r2SCAN gives LiBiPd2O4 (P4/nmm) (at 300 K) a median speed (heat carriers along the best direction) of 1.6 km/s and a median lifetime (heat carriers along the best direction) of 43 ps. r2SCAN predicts that LaCr4Se8 (R-3m, No. 166) (at 300 K) has a median speed (heat carriers along the best direction) of 1.5 km/s and a median lifetime (heat carriers along the best direction) of 15 ps.